{"compound": "RbScTe2", "space_group": "R-3m", "method": "HSE06 hybrid DFT", "calculated Eg [eV]": 1.64}
{"compound": "Y₄Ti₃SnO₁₄", "space_group": "R3̄m, rhombohedral", "method": "DD-r2SCANH with spin-orbit coupling", "calculated Eg [eV]": 5.38}